Calculations on TaVSe3 [C2/m, #12] with r2SCAN+rVV10 yield a conduction-band effective mass at 15° from the a axis of 0.64 m_e, a b-axis electron effective mass of 1.4 m_e and a me* (15° from c*) of 2.9 m_e.

With r2SCAN+rVV10, we obtain for Ag6PtCl12 [R-3, #148] an average atomic basin volume of silver from Bader analysis of 18.7 Å^3, an average atomic basin volume of platinum from Bader analysis of 14.3 Å^3 and an average atomic basin volume of chlorine from Bader analysis of 25.2 Å^3.

Calculations on Al2SiSe [I-42d, #122] with HSE06 yield a calculated Eg of 1.78 eV.

Calculations on CoRuZnSn [F-43m] with r2SCAN yield a plasma energy ħω_p of 4.62 eV, an RMS Fermi velocity of 6.56 ×10⁵ m/s and a product of electrical resistivity ρ and carrier mean free path λ of 15.3 ×10⁻¹⁶ Ω m².

With HSE06, we obtain for CsCuUTe3 [Cmcm] a calculated direct gap Eg^dir of 1.77 eV.

Calculations on Cu5Zn6 [Immm, #71] with r2SCAN yield a volume of 13.0 A^3/atom.

With r2SCAN, we obtain for La2Pd9Au [P4/mmm, #123] a calculated fundamental gap including spin–orbit effects of 0.00 eV.

With r2SCAN+U, we obtain for RbCr3O5 [C2/m, #12] a distance to the convex hull of 0.0 meV/atom and a ρ of 5.06 g cm⁻³.